Calculated properties

r2SCAN+rVV10 gives rubidium telluride (Rb2Te2) in Pbam a magnetic moment per atom of 0.00 μB/atom.
DFT (PBE) gives manganese copper arsenide (MnCuAs) in Pnma a magnetic moment per atom of 0.00 μB/atom.
HSEsol predicts that cesium silver antimonide (Cs2AgSb) in Cmcm has a magnetic moment per atom of 0.00 μB/atom.
DFT (r2SCAN) predicts that SrSiOS2 in P212121 has a magnetic moment per atom of 0.00 μB/atom.